{"formula": "Cs2Hg(NO3)2", "sg": "C2/m", "xc": "DFT-r2SCAN", "mh* (∥ b) [m_0]": 1.4, "hole effective mass along c [m_0]": 6.9}
{"formula": "Li4SnGeO6", "sg": "C2", "xc": "DFT-r2SCAN", "5s orbital population per Sn atom (occupied states)": 0.6, "barycentre of the filled part of the Sn 5s band referenced to the valence band edge Ev [eV]": -5.84, "5p orbital population per Sn atom (occupied states)": 0.9, "barycentre of the filled part of the Sn 5p band referenced to the valence band edge Ev [eV]": -3.45, "4s orbital population per Ge atom (occupied states)": 0.6, "barycentre of the filled part of the Ge 4s band referenced to the valence band edge Ev [eV]": -6.75}
{"formula": "Co2Mn(PO4)2", "sg": "P2_1/c", "xc": "r2SCAN+U", "E_f [eV/atom]": -2.2}
{"formula": "Ba2Pd6ZnGe", "sg": "C2/m", "xc": "DFT-r2SCAN", "elastic constant C44 [GPa]": 29.7, "elastic constant C55 [GPa]": 25.3, "elastic constant C66 [GPa]": 35.9, "elastic constant C15 [GPa]": -3.9, "elastic constant C25 [GPa]": -14.6, "elastic constant C35 [GPa]": -4.9}